Calculated properties

amorphous multicomponent oxide with In, Ga and Zn cations in a mole ratio of 3:2:1, O atom (bonded to 2 In and 2 Ga; 3.71 Å from the defect) at an O vacancy (charge +2; the missing O was bonded to 2 In, 1 Ga and 1 Zn; nearest metals In at 2.4 Å, In at 2.5 Å, Ga at 2.6 Å, Zn at 2.9 Å and Zn at 3.0 Å)
functional: LAK on r2SCAN geometries
remark: such values missed their lab check; a learned potential made the glass; the sign means little, as η is near 1
¹⁷O quadrupole coupling constant (C_Q): 1.88 MHz

amorphous GaZnO_x (Ga/Zn = 1/1), O atom (bonded to 2 Ga and 1 Zn; 4.00 Å from the defect) at interstitial H (charge -1; as H on metal; nearest metals Ga at 1.5 Å, Zn at 2.1 Å, Ga at 2.7 Å, Zn at 2.9 Å and Ga at 3.1 Å)
functional: r²SCAN
remark: such values missed their lab check; a learned potential made the glass; usually not the lowest form at this charge; includes a lasting rearrangement of the glass
¹⁷O quadrupole coupling constant (C_Q): 5.49 MHz
electric field gradient asymmetry parameter: 0.40

amorphous InZnO_x (In/Zn = 5/1), O atom (bonded to 4 In at 2.07 to 2.36 Å) (the higher in coupling of 2 such), defect-free, quenched sample 3
functional: LAK on r2SCAN geometries
remark: such values missed their lab check; a learned potential made the glass; the sign means little, as η is near 1
¹⁷O quadrupole coupling constant (C_Q): 2.12 MHz

amorphous GaZnO_x (Ga/Zn = 2/1), O atom (neighbours Ga at 1.86 Å (which has 4 O), Zn at 1.95 Å (3 O), Zn at 2.10 Å (4 O), Zn at 2.13 Å (4 O); 2.48 Å from the defect) at an O vacancy holding one H (charge +1; as H on metal; the missing O was bonded to 2 Ga and 1 Zn; nearest metals Zn at 1.9 Å, Ga at 2.0 Å, Ga at 2.5 Å, Ga at 3.1 Å and Ga at 3.2 Å)
functional: HSE06 on r2SCAN geometries
remark: such values missed their lab check; a learned potential made the glass
¹⁷O quadrupole coupling constant (C_Q): -3.16 MHz
electric field gradient asymmetry parameter: 0.58

amorphous multicomponent oxide with In, Ga and Zn cations in a mole ratio of 1:1:2, O atom (bonded to 3 In; 3.31 Å from the defect) at an O vacancy with one H 2.4 Å away (charge -1; as H on metal; the missing O was bonded to 1 In, 1 Ga and 2 Zn; the metals nearest to the vacant site are Zn at 1.5 Å, Zn at 1.6 Å, In at 2.0 Å, Ga at 3.0 Å and Ga at 3.6 Å)
functional: r²SCAN
remark: such values missed their lab check; a learned potential made the glass; it may ionize in a larger cell; metals trap two of the electrons, and in HSE06 such forms are almost never as stable as charge +1; includes a lasting rearrangement of the glass
¹⁷O quadrupole coupling constant (C_Q): 3.46 MHz
electric field gradient asymmetry parameter: 0.36

amorphous InZnO_x (In/Zn = 2/1), O atom (bonded to 3 In; 3.35 Å from the defect) at interstitial H (charge +1; as a hydroxyl; nearest metals Zn at 2.3 Å, In at 2.6 Å, In at 2.7 Å, In at 2.8 Å and In at 3.0 Å)
functional: r²SCAN
remark: such values missed their lab check; a learned potential made the glass
¹⁷O quadrupole coupling constant (C_Q): 3.32 MHz
electric field gradient asymmetry parameter: 0.38

amorphous multicomponent oxide with In, Ga and Zn cations in a mole ratio of 1:1:4, O atom (bonded to 4 Zn; 2.76 Å from the defect) at an O vacancy holding two H (charge 0; as two H on metals; the missing O was bonded to 1 In, 1 Ga and 2 Zn; nearest metals Ga at 1.8 Å, Zn at 2.1 Å, In at 2.4 Å, Zn at 2.6 Å and Ga at 3.3 Å)
functional: LAK on r2SCAN geometries
remark: such values missed their lab check; a learned potential made the glass
¹⁷O quadrupole coupling constant (C_Q): 1.36 MHz

amorphous GaZnO_x (Ga/Zn = 5/1), O atom (bonded to 2 Ga and 1 Zn at 1.83 to 2.00 Å) (the higher in coupling of 2 such), defect-free, quenched sample 5
functional: LAK on r2SCAN geometries
remark: such values missed their lab check; a learned potential made the glass
¹⁷O quadrupole coupling constant (C_Q): 5.88 MHz